Calculated properties

Task: estimate the HSE06 (partly with r2SCAN force constants) + T-matrix and Boltzmann transport result for a Se atom occupying a P lattice site ($\mathrm{Se_{P}}$) in InP (defect charge +1, conc. 1E20 cm-3, temp. 300 K, relaxation-time approx., w/o free-carrier scattering) (remark: the same calculation in r2SCAN missed its lab check on dopants that give free carriers; the defect's scattering is probably a little low).
Answer: phonon frequency (below which 50% of the heat is carried) 1.4 THz and phonon mean free path (below which 50% of the heat is carried) 430 nm

Task: estimate the PBEsol (partly with r2SCAN force constants) + T-matrix and Boltzmann transport result for a Pt atom occupying a Ga lattice site ($\mathrm{Pt_{Ga}}$) in GaN (charge state 0, 3 unpaired spins, defect concentration 1e20 cm⁻³, at 300 K in the relaxation time approximation) (remark: the same calculation in r2SCAN missed its lab check; leaves out scattering by the defect's spin or reorientation).
Answer: phonon frequency (below which 50% of the heat is carried) 3.6 THz and phonon mean free path (below which 50% of the heat is carried) 130 nm

Q: What does PBEsol (partly with r2SCAN force constants) + T-matrix and Boltzmann transport give for a Mg atom occupying a C lattice site ($\mathrm{Mg_{C}}$) in 4H-SiC (space group #186) (polytype 4H, site C(k), defect charge +4, Mg off-site after relaxation, similar to interstitial + adjacent vacancy, free-carrier scattering excluded, 1E20 defects/cm3, temperature 300 K, relaxation-time approx.) (remark: the same calculation in r2SCAN missed its lab check on dopants that give free carriers; the defect's scattering is probably a little low; from a small supercell, whose images affect the defect strongly; rough, as an atom is too loosely held to be harmonic)?
A: The phonon frequency (below which 50% of the heat is carried) is 3.4 THz and the phonon mean free path (below which 50% of the heat is carried) is 530 nm.

Q: What does PBEsol (partly with r2SCAN force constants) + T-matrix and Boltzmann transport give for an Er dopant on a Sn site in rutile SnO$_2$ (space group P4$_2$/mnm, #136) (BTE-RTA, T = 300 K, q = -1, n$_{def}$ = 1e20 cm⁻³, carrier-phonon scattering not included) (remark: the same calculation in r2SCAN missed its lab check on dopants that give free carriers; the defect's scattering is probably a little low)?
A: The phonon frequency (below which 50% of the heat is carried) is 2.9 THz and the phonon mean free path (below which 50% of the heat is carried) is 51 nm.

Q: What does HSE06 (partly with r2SCAN force constants) + T-matrix and Boltzmann transport give for a Sn atom occupying an Al lattice site ($\mathrm{Sn_{Al}}$) in AlN (defect charge +1, conc. 1E20 cm-3, temp. 300 K, relaxation-time approx., w/o free-carrier scattering) (remark: the same calculation in r2SCAN missed its lab check on dopants that give free carriers; the defect's scattering is probably a little low)?
A: The phonon frequency (below which 50% of the heat is carried) is 6.2 THz and the phonon mean free path (below which 50% of the heat is carried) is 76 nm.

Task: estimate the r2SCAN + T-matrix and Boltzmann transport result for a Se atom occupying a N lattice site ($\mathrm{Se_{N}}$) in beta-Si$_{3}$N$_{4}$ (RTA solution at T = 300 K, free-carrier scattering omitted, 1x10^20 defects per cm^3 at threefold-axis N sites (2c), net charge +1 each) (remark: this method missed its lab check on dopants that give free carriers; the defect's scattering is probably a little low; this method makes the pure crystal's conductivity far too high).
Answer: phonon frequency (below which 50% of the heat is carried) 3.8 THz and phonon mean free path (below which 50% of the heat is carried) 120 nm

Task: estimate the HSE06 (partly with r2SCAN force constants) + T-matrix and Boltzmann transport result for Ga on In's site in wurtzite InN (space group P63mc) (neutral, 1e20 defects/cm³, 300 K, relaxation-time approximation) (remark: the same calculation in r2SCAN missed its lab check).
Answer: phonon frequency (below which 50% of the heat is carried) 1.9 THz and phonon mean free path (below which 50% of the heat is carried) 420 nm

Task: estimate the HSE06 (partly with r2SCAN force constants) + T-matrix and Boltzmann transport result for substitutional S ($\mathrm{S_{Ge}}$) in Ge (q = +1, 1 unpaired spin, defect density 1e20 cm⁻³, RTA at 300 K without phonon-carrier scattering) (remark: the same calculation in r2SCAN missed its lab check on dopants that give free carriers; leaves out scattering by the defect's spin or reorientation; from a small supercell, whose images affect the defect strongly).
Answer: phonon frequency (below which 50% of the heat is carried) 0.98 THz and phonon mean free path (below which 50% of the heat is carried) 550 nm

Task: estimate the r2SCAN + T-matrix and Boltzmann transport result for a Ta atom occupying an In lattice site ($\mathrm{Ta_{In}}$) in bixbyite In$_{2}$O$_{3}$ (In(C2) site, q = +2, without phonon-carrier scattering, n$_{def}$ = 1e20 cm⁻³, T = 300 K, RTA) (remark: this method missed its lab check on dopants that give free carriers; the defect's scattering is probably a little low).
Answer: phonon frequency (below which 50% of the heat is carried) 1.4 THz and phonon mean free path (below which 50% of the heat is carried) 130 nm

Q: What does r2SCAN + T-matrix and Boltzmann transport give for a Mg atom occupying an Al lattice site ($\mathrm{Mg_{Al}}$) in AlAs (defect charge -1, conc. 1E20 cm-3, temp. 300 K, relaxation-time approx., w/o free-carrier scattering) (remark: this method missed its lab check on dopants that give free carriers; the defect's scattering is probably a little low)?
A: The phonon frequency (below which 50% of the heat is carried) is 1.9 THz and the phonon mean free path (below which 50% of the heat is carried) is 320 nm.

Task: estimate the HSE06 (partly with r2SCAN force constants) + T-matrix and Boltzmann transport result for a Sn atom occupying a Ga lattice site ($\mathrm{Sn_{Ga}}$) in alpha-Ga$_{2}$O$_{3}$ (defect charge +1, conc. 1E20 cm-3, temp. 300 K, relaxation-time approx., w/o free-carrier scattering) (remark: the same calculation in r2SCAN missed its lab check on dopants that give free carriers; the defect's scattering is probably a little low).
Answer: phonon frequency (below which 50% of the heat is carried) 2.6 THz and phonon mean free path (below which 50% of the heat is carried) 59 nm

Task: estimate the PBEsol (partly with r2SCAN force constants) + T-matrix and Boltzmann transport result for a Ge atom occupying a Be lattice site ($\mathrm{Ge_{Be}}$) in wurtzite BeO (space group #186) (defect charge +2, conc. 1E20 cm-3, temp. 300 K, relaxation-time approx., w/o free-carrier scattering) (remark: the same calculation in r2SCAN missed its lab check on dopants that give free carriers; the defect's scattering is probably a little low).
Answer: phonon frequency (below which 50% of the heat is carried) 9.7 THz and phonon mean free path (below which 50% of the heat is carried) 41 nm

Q: What does HSE06 (partly with r2SCAN force constants) + T-matrix and Boltzmann transport give for Ni in an interstitial position ($\mathrm{Ni_{i}}$) in GaAs (1e20 neutral defects per cm³ at 300 K, in the relaxation time approximation) (remark: the same calculation in r2SCAN missed its lab check)?
A: The phonon frequency (below which 50% of the heat is carried) is 1.4 THz and the phonon mean free path (below which 50% of the heat is carried) is 260 nm.

Q: What does r2SCAN + T-matrix and Boltzmann transport give for O on C's site in C (space group Fd-3m) (charge -1, 1 unpaired electron, no free-carrier scattering, 1e20 defects/cm³, 300 K, relaxation-time approximation) (remark: this method missed its lab check on dopants that give free carriers; leaves out scattering by the defect's spin or reorientation; rough, as its spin state depends on the k-points)?
A: The phonon frequency (below which 50% of the heat is carried) is 5.4 THz and the phonon mean free path (below which 50% of the heat is carried) is 1700 nm.

Q: What does HSE06 (partly with r2SCAN force constants) + T-matrix and Boltzmann transport give for a F atom occupying a N lattice site ($\mathrm{F_{N}}$) in cubic BN (space group #216) (defect charge +2, conc. 1E20 cm-3, temp. 300 K, relaxation-time approx., w/o free-carrier scattering) (remark: the same calculation in r2SCAN missed its lab check on dopants that give free carriers; the defect's scattering is probably a little low)?
A: The phonon frequency (below which 50% of the heat is carried) is 9.6 THz and the phonon mean free path (below which 50% of the heat is carried) is 210 nm.

Task: estimate the PBEsol (partly with r2SCAN force constants) + T-matrix and Boltzmann transport result for the boron monovacancy (V_B) in cubic BAs (defect charge -3, conc. 1E20 cm-3, temp. 300 K, relaxation-time approx., w/o free-carrier scattering) (remark: the same calculation in r2SCAN missed its lab check on dopants that give free carriers; from a small supercell, whose images affect the defect strongly; a lower structure may have been missed; this charge state may not be the stable one).
Answer: phonon frequency (below which 50% of the heat is carried) 1.7 THz and phonon mean free path (below which 50% of the heat is carried) 750 nm